{"compound": "ordered Ba0.5Ca0.5Ge2S5", "space_group": "P1", "method": "r²SCAN", "density ρ [g/cc]": 3.538, "mean nearest-neighbour distance [Å]": 2.324, "a-axis lattice constant [Å]": 6.991, "lattice parameter b [Å]": 7.001, "c lattice constant [Å]": 8.251, "average first-shell bond length around the S site [Å]": 2.375}